First-principles data

gamma-gallium monoselenide, Ca_Ga (site 1 of 2), sublattice concentration 1/14 by rVV10 → substitutional energy -1.1 eV
Be2SSe (P-4m2), Te substituting for S, 1 in 16 by PBEsol → substitutional energy 1.9 eV
chalcopyrite-ordered GaAs0.5Sb0.5, Ge_As, sublattice concentration 1/8 by SevenNet-l3i5 (machine-learned potential) → substitutional energy 0.5 eV
ordered W0.5Mo0.5Ni (P4/mmm), Zr_W, sublattice concentration 1/8 by r2SCAN → substitutional energy -0.9 eV
GaPSe3Te (P1), Si_Ga, sublattice concentration 1/6 by HSE06 (remark: doubtful: it includes the strain energy of another functional's geometry) → substitutional energy 1.8 eV
BiNbO4 (P-1), Au substituting for Nb (site 1 of 2), 1 in 4 by r2SCAN+D3(BJ)-ATM → substitutional energy 11.4 eV
ordered HfS0.5Se1.25Te0.25 (Pm), As_Se (site 4 of 5), sublattice concentration 1/20 by HSE06+D3(BJ) → substitutional energy 2.4 eV
AlFeMnMoV (R3m), In_Al, sublattice concentration 1/7 by r2SCAN → substitutional energy 2.0 eV